DFT results

Co1 Ni1 Si4(001) surface in C2/m, thickness t = 19.2 Å | WC (remark: doubtful: it includes the strain energy of another functional's geometry) | specific surface energy: 2.05 J/m^2
C40 NbSi2 in P6422, (0001) surface, 13.1 Å film | PET-OMAD-S (machine-learned potential) | specific surface energy: 2.13 J/m^2
alpha-quartz GeO2(0001) surface, thickness t = 5.6 Å | PBE+D3(BJ) (remark: doubtful: it includes the strain energy of another functional's geometry) | specific surface energy: 1.79 J/m^2
C40 TaSi2(0001) surface in P6_422, thickness t = 10.9 Å | PBE (remark: doubtful: it includes the strain energy of another functional's geometry) | specific surface energy: 2.33 J/m^2
In1 Li3(100) surface in I4/mmm, thickness t = 6.3 Å | PET-OMAD-S (machine-learned potential) | specific surface energy: 0.60 J/m^2
Al1 As1 Ga2 Sb2(100) surface in Imm2, thickness t = 8.6 Å | PBEsol+D3(BJ) (remark: doubtful: it includes the strain energy of another functional's geometry) | specific surface energy: 0.86 J/m^2
MnP-type CoP(100) surface, thickness t = 7.5 Å | r2SCAN | specific surface energy: 2.23 J/m^2
As1 K1 Mg1(11-20) surface in P6_3mc, thickness t = 4.5 Å | PBE (remark: doubtful: it includes the strain energy of another functional's geometry) | specific surface energy: 0.38 J/m^2
Hf1 Nb1 O8 Ta2(010) surface in Imm2, thickness t = 3.5 Å | PBE | specific surface energy: 1.07 J/m^2
TiO2 in Pnma, (001) surface, 18.1 Å film | Buckingham (force field) | specific surface energy: 0.74 J/m^2 [measured: TiO2 (rutile, P42/mnm): mean surface energy 2.2 J/m² (surface enthalpy)]
ordered PbS0.8Se0.2(11-20) surface in R-3m, thickness t = 8.4 Å | PBE (remark: doubtful: it includes the strain energy of another functional's geometry) | specific surface energy: 0.27 J/m^2
Ir1 Si2 Ti1(001) surface in P2_1/m, thickness t = 18.1 Å | r2SCAN | specific surface energy: 1.87 J/m^2
Co1 Fe1(010) surface in Cmmm, thickness t = 16.2 Å | EAM (force field) | specific surface energy: 1.77 J/m^2
B1 KCl(110) surface, thickness t = 13.3 Å | LDA | specific surface energy: 0.39 J/m^2 [measured: KCl (Fm-3m): surface energy 0.11 J/m² (298 K)]
alpha-cristobalite SiO2(001) surface in P4_32_12, thickness t = 7.0 Å | PET-OMat-S (machine-learned potential) | specific surface energy: 1.90 J/m^2 [measured: SiO2 (amorphous, fused silica): mean surface energy 0.3 J/m² (approximate, solid-vapour)]
As2 Co1 Fe1(100) surface in Pmn2_1, thickness t = 10.2 Å | PBEsol (remark: doubtful) | specific surface energy: 1.91 J/m^2
Ge1 Pd1 Pt1 Si1(010) surface in Pmc2_1, thickness t = 18.5 Å | LDA (remark: doubtful: it includes the strain energy of another functional's geometry) | specific surface energy: 2.12 J/m^2
O1 Rb2(10-11) surface in R-3m, thickness t = 7.3 Å | PBE | specific surface energy: 0.16 J/m^2
hcp Ag(0001) surface, thickness t = 9.7 Å | PET-OMAD-S (machine-learned potential) | specific surface energy: 0.97 J/m^2 [measured: Ag (Fm-3m): mean surface energy 1.14 J/m² (crystal-vapor)]
C3 Nb1 Ta1 Ti1(110) surface in I4mm, thickness t = 8.9 Å | r2SCAN+rVV10 (remark: doubtful: it includes the strain energy of another functional's geometry) | specific surface energy: 1.86 J/m^2
In1 O4 Sc1 Zn1(11-20) surface in R3m, thickness t = 5.2 Å | PBEsol (remark: doubtful: it includes the strain energy of another functional's geometry) | specific surface energy: 1.29 J/m^2
CoCrSi2 in P21, (001) surface, 4.5 Å film | r2SCAN (remark: doubtful: it includes the strain energy of another functional's geometry) | specific surface energy: 1.90 J/m^2
ordered Si1.5Ge0.5C(100) surface in Imm2, thickness t = 4.7 Å | PBEsol | specific surface energy: 1.84 J/m^2
Cu2 Ge2 Sr1(100) surface in I4/mmm, thickness t = 6.3 Å | PBE (remark: doubtful: it includes the strain energy of another functional's geometry) | specific surface energy: 0.96 J/m^2
Ni3 Sn4(110) surface in C2/m, thickness t = 11.6 Å | PBE | specific surface energy: 1.02 J/m^2
L11 PtCu(10-10) surface in R-3m, thickness t = 5.5 Å | PET-MAD-S 1.6 (machine-learned potential) | specific surface energy: 2.10 J/m^2
Ge1 O4 Ti1(001) surface in P-42_1m, thickness t = 5.9 Å | SevenNet-l3i5 (machine-learned potential) | specific surface energy: 0.77 J/m^2
fcc Ti(001) surface, thickness t = 8.1 Å | PBEsol | specific surface energy: 1.80 J/m^2 [measured: Ti (phase not stated): mean surface energy 1.7 J/m² (high temperature, printed temperature unit doubtful)]
cubic InN(110) surface, thickness t = 5.3 Å | PBEsol | specific surface energy: 1.51 J/m^2
GaAl4P5 in R3m, (11-20) surface, 3.9 Å film | PBEsol | specific surface energy: 0.78 J/m^2
ordered K0.8Na0.2Cl(11-20) surface in R-3m, thickness t = 8.8 Å | PET-OMAD-S (machine-learned potential) | specific surface energy: 0.26 J/m^2
zinc-blende ZnS(110) surface, thickness t = 7.7 Å | r2SCAN (remark: doubtful: it includes the strain energy of another functional's geometry) | specific surface energy: 0.53 J/m^2